First-principles data

c-SrTiO3:Mo (Pm-3m) with Mo_Ti on 6.25% of Ti sites, 1.0×10²¹ cm⁻³, periodic array of neutral dopants, at the undoped r2SCAN lattice, site symmetry m-3m, no spin-orbit coupling; LAK on r²SCAN geometries (remark: not checked against measurements; another form is close in energy, and other methods may prefer it; its carriers are neither clearly free nor bound); net magnetisation per impurity atom 2 μB; spin magnetic moment at the Mo site 1.27 μB; spin magnetic moment on the atoms coordinating Mo -0.01 μB
Zn2SnO4 (P4122) with Ti replacing 6.25% of the Zn atoms, i.e. 1.5×10²¹ Ti atoms per cm³, periodically repeated neutral dopants, site with 6 O neighbors and point symmetry 2, r2SCAN lattice constants of the pristine host, no SOC; LAK on r²SCAN geometries (remark: not checked against measurements); net magnetisation per impurity atom 1.01 μB; spin magnetic moment at the Ti site 0.88 μB; spin magnetic moment on the atoms coordinating Ti -0.03 μB
InGaZnO4 (R3m) with Ce on 11.1% of the In sites (1.4×10²¹ cm⁻³), crystal with Ga and Zn in separate layers, periodic array of neutral dopants, at the undoped r2SCAN lattice, no spin-orbit coupling; HSE06 on r²SCAN geometries (remark: not checked against measurements); net magnetisation per impurity atom 1 μB; spin magnetic moment at the Ce site 0.93 μB; spin magnetic moment on the atoms coordinating Ce -0.02 μB
2H-WS2 (P63/mmc) with F on 1% of the S sites (3.7×10²⁰ cm⁻³), bulk layered crystal, periodic array of neutral dopants, at the undoped r2SCAN+rVV10 lattice, site symmetry m, no spin-orbit coupling; r²SCAN on r²SCAN+rVV10 geometries (remark: not checked against measurements; another form is close in energy, and other methods may prefer it); net magnetisation per impurity atom 1 μB; spin magnetic moment at the F site 0.05 μB; spin magnetic moment on the atoms coordinating F 0.68 μB
oxygen-doped AlSb (F-43m) with a dopant concentration of 5.4×10²⁰ atoms/cm³ (3.12% of the antimony replaced), neutral dopants repeated periodically, r2SCAN-rVV10 lattice constants of the undoped host, site symmetry 3m, SOC neglected; HSE06 on r²SCAN geometries (remark: not checked against measurements); net magnetisation per impurity atom 1 μB; spin magnetic moment at the O site 0.03 μB; spin magnetic moment on the atoms coordinating O 0.15 μB